DFT results

We ran r2SCAN on Ag3O (P-31m) and found that its superconducting temperature at other mu star (0.10) is 0.00 K and its superconducting temperature at other mu star (0.16) is 0.00 K.

When ordered CuGa0.5Al0.5S2 (I-42m, No. 121) (at 300 K) is calculated with r2SCAN, the frequency below which heat is carried (50%) is 38 cm-1 and the frequency below which heat is carried (90%) is 86 cm-1.

When SrCoF5 (C2/c, No. 15) is calculated with r2SCAN+U, the calculated least direct gap is 2.69 eV.

We ran r2SCAN + SOC on Ti3SnO7 (P21/m, No. 11) and found that its undoped conductivity over relaxation time (best conducting, 900 K) is 0.0011 ×10¹⁸ per Ω m s, its undoped conductivity over relaxation time (second, 900 K) is 0.00015 ×10¹⁸ per Ω m s and its undoped conductivity over relaxation time (third, 900 K) is 4.4e-05 ×10¹⁸ per Ω m s.

We ran r2SCAN on NaHoGeO4 (Pnma, No. 62) and found that its isochoric specific heat at 298 K is 0.417 J/(g K).

We ran r2SCAN on Mg2Al4Si5O18 (Cccm) and found that its vibrational free energy (50 K) is 96 meV/atom, its vibrational free energy (100 K) is 96 meV/atom, its vibrational free energy (200 K) is 90 meV/atom, its vibrational free energy (298 K) is 78 meV/atom, its vibrational free energy (600 K) is 13 meV/atom and its vibrational free energy (1000 K) is -125 meV/atom.

We ran r2SCAN on Cu2SiTe2Se (Cmc21, No. 36) and found that its highest phonon frequency is 379 cm-1, its highest longitudinal phonon frequency at gamma is 371 cm-1, its mean phonon frequency is 156 cm-1, its Debye temperature of the mean phonon frequency is 300 K, its widest phonon gap is 80 cm-1 and its zero point energy is 29.1 meV/atom.

We ran r2SCAN + SOC on p-type carriers in orthorhombic calcium stannate and found that its Seebeck coefficient at 600 K (doping 1e+18 per cm³) is 823 μV/K, its Seebeck coefficient at 600 K (doping 1e+19 per cm³) is 625 μV/K, its Seebeck coefficient at 600 K (doping 1e+20 per cm³) is 427 μV/K and its Seebeck coefficient at 600 K (doping 1e+21 per cm³) is 235 μV/K.